First-principles data

compound  symmetry  system  method  remark  result
SnGe2Si5  R3m  -  GGA-PBEsol  -  ΔH_f 0.08 eV per atom
RbCsSc2Te4  P-6m2  -  GGA-PBEsol  -  bulk modulus 32 GPa
VW3  Immm  -  LAK  -  density of states N(E) averaged over approximately E_F ± 0.2 eV 0.365 states/eV per atom; mean Fermi speed 7.022 10⁵ m/s
Cs2SiCl5Br  I4mm  on the lattice of Cs2GeCl5Br  PBE0  -  calculated direct gap E_g,dir 4.880 eV
InHf3  Fmmm  -  HSE  -  V/N 22.1 A^3/atom
GaAl2N2P  I-4m2  -  DFT-LDA  -  density of states N(E) averaged over approximately E_F ± 0.2 eV 0.072 states/eV per atom
hexagonal diamond silicon  P63/mmc  +1.5% biaxial strain parallel to (10-10)  WC  -  strain energy E_s 5.863 meV atom⁻¹; mean in-plane stress σ_∥ (positive = tensile) 3.069 GPa
B2AsN  P-4m2  +1.5% biaxial strain parallel to (001)  HSE  -  minimum optical phonon frequency ω_min at the Γ point (imaginary modes negative) 329.3 cm^-1
AuYBa2O6  Fm-3m  -  HLE16  doubtful  m_e* 0.44 m₀
CuTiZr2  P4/mmm  +1% biaxial strain parallel to (100)  GGA-PBEsol  -  calculated E_g 0.00 eV
Bi4O4TeS  Cmmm  -  r²SCAN  -  minimum optical phonon frequency ω_min at the Γ point (imaginary modes negative) -54.88 cm^-1
MnCu2SiSe4  I-42m  -0.8% biaxial strain parallel to (001)  DFT-LDA  -  net spin moment 0.62 μB per atom